compound  symmetry  functional  net magnetic moment μ [Bohr magnetons per atom]
triclinic NiV2F12  P-1, No. 2  r2SCAN+rVV10  0.13